Calculated properties

Task: estimate the r2SCAN meta-GGA result for Fe1 Ir1 Mg2 O6 (R3) (remark: the magnetic order is undecided).
Answer: net magnetization 0.3 μ_B/atom

Task: estimate the r²SCAN+rVV10 result for Mo1 S4 W1 (P-6).
Answer: net magnetization 0.0 μ_B/atom